| formula | system | functional | remark | result |
|---|---|---|---|---|
| beta-Si3N4 (0001) with 6.0 OH and 6.0 NH groups per nm² | reaction OH* + aniline → NHPh* + H2O, 1.50 nm² cell | ωB97M-V//r²SCAN+rVV10 | r2SCAN+rVV10 missed its lab check on barriers; the slab has a lower form | activation barrier from the adsorbed state 2.62 eV; apparent activation energy relative to the separated reactants 1.82 eV |
| H-terminated Si(001)-(2×1) | reaction SiH4(g) + H* → SiH3* + H2(g) (exchange with a surface group; the two bonds swap partners) at a surface Ge atom next to Ge, 2.36 nm² cell | rev-vdW-DF2//r²SCAN+rVV10 | not checked against measurements | activation energy from the adsorbed state 2.27 eV; TS energy vs. separated reactants 2.08 eV; reverse barrier from the adsorbed products 2.44 eV; E_a,overall incl. desorption (largest energy increase from any state to a later one) 2.27 eV |
| W(110) with 3.5 Cl/nm² on the terrace | etch step *WO2Cl + *Cl → WO2Cl2(g) (the W is an adatom, and takes Cl from the terrace), 1.13 nm² cell | RPBE//r²SCAN+rVV10 | not checked against measurements | E_act 0.38 eV; reverse barrier from the adsorbed products 0.05 eV; E_a,overall (largest rise from any state to a later one, incl. desorption) 3.04 eV |
| amorphous SiO2 with 4.1 OH per nm² | reaction O-H* + SiMe3Cl → O-SiMe3* + HCl (SiMe3Cl = chlorotrimethylsilane), 1.45 nm² cell | ωB97M-V//r²SCAN+rVV10 | r2SCAN+rVV10 missed its lab check on barriers; one patch of a glass that a learned potential made; the slab has a lower form | activation barrier from the adsorbed state 1.46 eV; apparent activation energy relative to the separated reactants 0.58 eV |
| vitreous Al2O3 | reaction Al-O + CH3OH → Al-OCH3 + H-O of one molecule with one Al-O bond, at one 1.81 Å bond picked as typical, with the attacked Al bonded to 4 O, and the leaving O to 4 Al at angles of 105°, 106° and 109° to the bond | rev-vdW-DF2 on r²SCAN+rVV10 geometries | barely checked against measurements; a learned potential made the glass; other bonds change too; probably about 0.2 eV too low, to judge by coupled cluster on molecules; the search is unsure in glasses with a metal; includes the molecule's move from another atom, where it may react more easily; a higher saddle may lie on the way | activation barrier ΔE‡ referenced to the molecule's most stable precursor state at the bond 1.27 eV |
| Si(100)-(2×1), with one Cl on each dimer atom | etch step (*Si)GeCl3 + Cl(g) → *Si• + GeCl4(g) (Cl• breaking the last Ge-Si back bond, from the Ge side; once the site has reacted with 2 Cl2; Ge in place of the reacting Si atom), 1.18 nm² cell | HSE06-D3(BJ)//r²SCAN+rVV10 with a CCSD(T) cluster correction | this method missed its lab check on barriers; a lower path may exist; includes the strain of a crowded layer; semilocal DFT tends to lower or remove radicals' barriers | activation energy from the adsorbed state 0.57 eV |
| amorphous HfO2 with 6.7 OH per nm² | reaction O-H* + MoO2Cl2 → O-MoOCl2(OH)*, 1.19 nm² cell | ωB97M-V//r²SCAN+rVV10 | r2SCAN+rVV10 missed its lab check on barriers; a higher saddle may lie on the way; one patch of a glass that a learned potential made | activation barrier from the adsorbed state 0.56 eV; apparent activation energy relative to the separated reactants -1.31 eV |
| a-WO3 surface (4.1 OH nm⁻²) representing the native oxide of tungsten | reaction C2H5O* + H* → EtOH at a full inhibitor layer of ethanol (bound by EtOH + OH* → C2H5O* + H2O; 3.4 per nm²), 1.46 nm² cell | rev-vdW-DF2//r²SCAN+rVV10 | r2SCAN+rVV10 missed its lab check on layers' densities and losses; may be too low, as electrons probably enter the slab's coarsely sampled conduction band; one patch of a glass that a learned potential made | ΔE‡ 0.23 eV; energy of reaction to the adsorbed products 0.18 eV; ΔE_rxn to the separated products 1.94 eV; product desorption energy 1.76 eV |
| bare Ge(100), with buckled dimers (p(2×2)) | reaction SiHCl3 → SiHCl2* + Cl*, 1.28 nm² cell | optB88-vdW//r²SCAN+rVV10 | r2SCAN+rVV10 missed its lab check on barriers; a lower path may exist | activation barrier from the adsorbed state 0.46 eV; apparent activation energy relative to the separated reactants -0.07 eV |
| clean TiN(100) | reaction HfCp(NMe2)3 → C11H22HfN3* + H* (by C-H scission, with the H going to the surface's N; HfCp(NMe2)3 = (cyclopentadienyl)tris(dimethylamido)hafnium), 1.16 nm² cell | optB88-vdW//r²SCAN+rVV10 | r2SCAN+rVV10 missed its lab check on barriers; crowded by its periodic images | activation barrier from the adsorbed state 1.34 eV; apparent activation energy relative to the separated reactants -0.62 eV |